(001)-oriented Mn2Pt6Ni surface [#69], film 17.4 angstroms in thickness by HSE06 (remark: not the ground state) -> D(E) averaged from about 0.2 eV below to about 0.2 eV above E_F 0.357 states/eV per atom, near-E_F spin polarization 0.71 %, largest atomic spin magnetic moment 4.406 μB